First-principles data

formula, system, method, remark, result
4H-SiC, "Ir_Si center, on the hexagonal site of Si, net spin 2 μB at charge -1 and 3 μB at charge -2", DD-r2SCAN + one-dimensional multiphonon theory with HSE06 coupling, "such values missed their lab check badly, and real capture can be far faster", "electron trapping cross-section at 300 K, direct multiphonon mechanism, trap charge -1 before capture 1.8e-17 cm²"
ferroelectric orthorhombic HfO2, "F_O center, on the O site with 3 Hf neighbours at a mean 2.10 Å, net spin 1 μB at charge 0 and 0 μB at charge -1, in a metastable form at charge 0", DD-r2SCAN + one-dimensional multiphonon theory with HSE06 coupling, "one charge is never the lowest (negative U); near or past the s-wave limit, so it only shows fast capture; such values missed their lab check badly, and real capture can be far faster", "electron trapping cross-section at 300 K, direct multiphonon mechanism, trap charge 0 before capture 3.2e-14 cm²"